Calculated properties

TeAsI (space group P21/m), sheet, 1 layer; HSE06+D3; mean nearest-neighbour distance 2.802 angstrom; geometric thickness (center to center of the outermost atoms) 3.920 angstrom; lattice parameter a 4.035 angstrom; b-axis lattice constant 6.967 angstrom
YBCO-124 (Ba2YCu4O8), Co substituting for Cu (site 1 of 2), 25% Co; DFT (r2SCAN); density of states N(E) averaged over approximately E_F ± 0.4 eV 0.245 states/eV per atom; degree of spin polarisation around E_F -16.74 %
PdCs₂TeO₆ (space group No. 164), (112̄0)-oriented surface, 12.8 Å thick layer; hybrid DFT (HSE06); calculated energy band gap 3.38 eV
EuHg intermetallic (space group No. 221), (110)-oriented surface, 13.4 Å thick layer; DFT-PBEsol; mean nearest-neighbour distance 3.238 angstrom; slab thickness d between the centres of the outermost atoms 10.75 angstrom; shortest interatomic distance 3.203 angstrom
Bi₂Sb₄STe₈ (space group No. 8), two-dimensional structure, 1 layer thick; rVV10; ionization energy 5.27 eV
L12 Pt3Ag (space group Pm-3m), Sn substituting for Ag, 1 in 8; AM05; density of states N(E) averaged over approximately E_F ± 0.4 eV 0.876 states/eV per atom
Ba3O (space group Cmme), (110) surface, 6.0 Å film; hybrid DFT (HSE06) (remark: doubtful: it includes the strain energy of another functional's geometry); surface energy γ 0.31 J m-2
Mo₂W₄Hf₂Si₁₅As (space group No. 38); r²SCAN+rVV10; density of states N(E) averaged over approximately E_F ± 0.4 eV 0.255 states/eV per atom
MgScCu₂ intermetallic (space group No. 194); PET-OMat-S (machine-learned potential); bulk elastic modulus 77 GPa
MgNi2P2 (space group I4/mmm), (100) surface, 11.5 Å film; hybrid DFT (HSE06); vacuum work function 4.46 eV
Zr₂AuAl₂ intermetallic (space group No. 127); r²SCAN+SOC (remark: doubtful: it includes the strain energy of another functional's geometry); formation energy per atom -0.67 eV per atom
yttrium copper indium germanide Y₆Cu₆InGe₂ (space group No. 12); DFT (r2SCAN); formation energy per atom -0.48 eV per atom
geikielite (TiMgO₃), Pd substituting for Mg (Pd_Mg), sublattice concentration 1/8; SevenNet-0+D3(BJ) (machine-learned potential); ΔE_sub 6.00 eV
hafnium niobium carbide Hf₃NbC₄ (space group No. 65), neutral missing Hf atom (V_Hf) (site 1 of 2), 32-atom simulation cell; r²SCAN+SOC (remark: doubtful: the cell's symmetry or starting geometry may have kept it from a lower structure); density of states N(E) averaged over approximately E_F ± 0.4 eV 0.207 states/eV per atom
MnSiGe (space group No. 42); DFT (LDA); density of states N(E) averaged over approximately E_F ± 0.4 eV 0.435 states/eV per atom; degree of spin polarisation around E_F 51.88 %; maximum spin magnetic moment on a single atom 0.986 μ_B; MAE (positive for easy axis) 0.012 meV/atom; E_MCA/V (easy axis positive) 0.155 MJ/m³; orbital moment of the most magnetic element 0.001 μ_B
NbW₃Mo₈ intermetallic (space group No. 65), (010)-oriented surface, 14.1 Å thick layer; vdW-DF; density of states N(E) averaged over approximately E_F ± 0.2 eV 0.726 states/eV per atom
rock-salt CaO (space group Fm-3m), Br substituting for O, 1 in 16; r²SCAN+D3(BJ)-ATM; ΔE_sub 6.07 eV
Au₃NiKC₆N₆ (space group No. 149), B substituting for C (B_C), sublattice concentration 1/12; DFT (r2SCAN); net magnetic moment of the simulation cell (spin only) 3 μ_B; maximum spin magnetic moment on a single atom 1.696 μ_B
barium magnesium gold silicide BaMg₂AuSi (space group No. 107); PET-OMat-S (machine-learned potential) (remark: without LO-TO splitting); top zone-centre optical mode 251 cm⁻¹
strontium iridium oxide Sr₂IrO₃ (space group No. 71), (100)-oriented surface, 7.3 Å thick layer; r²SCAN+D3(BJ); vacuum work function 2.35 eV
Ti7As2S2 (space group Imm2), Se substituting for S, 1 in 6; r²SCAN+rVV10; density of states N(E) averaged over approximately E_F ± 0.4 eV 0.615 states/eV per atom
CoZnSnO4 (space group Imma), neutral Co vacancy, 28-atom cell; hybrid DFT (HSE06) (remark: doubtful); calculated largest spacing between adjacent energy levels near the Fermi level 1.484 eV
Mg₃Y₃IrZn₂ intermetallic (space group No. 189), (101̄0)-oriented surface, 12.3 Å thick layer; DFT (r2SCAN); mean nearest-neighbour distance 2.799 angstrom; slab thickness d between the centres of the outermost atoms 11.04 angstrom; shortest interatomic distance 2.698 angstrom
lanthanum rhodium nickel silicide La₂RhNi₃Si₄ (space group No. 115), neutral O interstitial (Oᵢ), 30-atom simulation cell; r²SCAN+rVV10; density of states N(E) averaged over approximately E_F ± 0.4 eV 0.496 states/eV per atom